With TASK, we obtain for a near-interface Ga vacancy with 2 added H in an amorphous Al2O3/amorphous InGa3Zn2O8 stack (2.2 Å into the a-InGa3Zn2O8 from interface 1) (remark: one site in one model; the glass itself may hold the carrier; includes a wider rearrangement of the stack; the same calculation in HSE06 missed its lab check) a transition level above valence band of amorphous InGa3Zn2O8 (+3/+2) of 0.26 eV, a transition level above valence band of amorphous InGa3Zn2O8 (+2/+1) of 0.21 eV and a transition level above valence band of amorphous InGa3Zn2O8 (+1/-1) of 0.10 eV.
Calculations on V_O near the a-HfO2/a-InGa3Zn2O8 interface (a-InGa3Zn2O8 side, 0.7 Å from interface 2, local coordination 1 Ga + 1 Hf + 1 Zn) with DFT-r2SCAN (remark: one site in one model; one charge is only metastable; the glass itself may hold the carrier; the same calculation in HSE06 missed its lab check) yield a transition level above valence band of amorphous InGa3Zn2O8 (+1/0) of 1.77 eV.